We ran r2SCAN+rVV10 on a shorted metal-ferroelectric-metal structure of Pca2_1 Hf<sub>0.5</sub>Zr<sub>0.5</sub>O<sub>2</sub>(001) with W(110) as top and bottom electrodes (10 cation planes thick, ordered alloy, bcc W strained to fit the film, abrupt single-domain model, polarization counted from cubic fluorite, at the interface that the polarization points toward) (remark: not checked against measurements) and found that its area-normalised count of contacts from film oxygen to electrode tungsten is 8.8 per nm², its d<sub>min</sub>(O_film–W_electrode) is 2.02 Å, its mean contact distance d(O_film–W_electrode) is 2.09 Å, its area-normalised count of contacts from film zirconium to electrode tungsten is 15.1 per nm², its d<sub>min</sub>(Zr_film–W_electrode) is 2.82 Å and its mean contact distance d(Zr_film–W_electrode) is 3.26 Å.
When a shorted metal-ferroelectric-metal structure of Pca2_1 HfO<sub>2</sub>(001) with W(110) as top and bottom electrodes (4 cation planes thick, bcc W strained to fit the film, abrupt single-domain model, polarization counted from cubic fluorite, at the interface that the polarization points toward) is calculated with r2SCAN+rVV10 (remark: not checked against measurements), the area-normalised count of contacts from film oxygen to electrode tungsten is 8.9 per nm², the d<sub>min</sub>(O_film–W_electrode) is 2.02 Å, the mean contact distance d(O_film–W_electrode) is 2.11 Å, the area-normalised count of contacts from film hafnium to electrode tungsten is 30.6 per nm², the d<sub>min</sub>(Hf_film–W_electrode) is 2.81 Å and the mean contact distance d(Hf_film–W_electrode) is 3.26 Å.
When a shorted metal-ferroelectric-metal structure of Pca2_1 ZrO<sub>2</sub>(001) with W(110) as top and bottom electrodes (6 cation planes thick, bcc W strained to fit the film, abrupt single-domain model, polarization counted from cubic fluorite, at the interface that the polarization points toward) is calculated with r2SCAN+rVV10 (remark: not checked against measurements), the area-normalised count of contacts from film oxygen to electrode tungsten is 8.8 per nm², the d<sub>min</sub>(O_film–W_electrode) is 2.01 Å, the mean contact distance d(O_film–W_electrode) is 2.08 Å, the area-normalised count of contacts from film zirconium to electrode tungsten is 28.8 per nm², the d<sub>min</sub>(Zr_film–W_electrode) is 2.84 Å and the mean contact distance d(Zr_film–W_electrode) is 3.26 Å.
We ran r2SCAN+rVV10 on a ferroelectric Pca2_1 Hf<sub>0.5</sub>Zr<sub>0.5</sub>O<sub>2</sub>(001) film sandwiched between W-terminated WN(0001) electrodes under short-circuit conditions (8 cation planes thick, ordered alloy, NiAs-type WN strained to fit the film, abrupt single-domain model, polarization counted from cubic fluorite, at the interface that the polarization points toward) (remark: not checked against measurements; the electrode is strained by up to 7.2%) and found that its area-normalised count of contacts from film oxygen to electrode tungsten is 7.6 per nm², its d<sub>min</sub>(O_film–W_electrode) is 2.04 Å, its mean contact distance d(O_film–W_electrode) is 2.05 Å, its area-normalised count of contacts from film zirconium to electrode tungsten is 18.9 per nm², its d<sub>min</sub>(Zr_film–W_electrode) is 2.88 Å and its mean contact distance d(Zr_film–W_electrode) is 3.41 Å.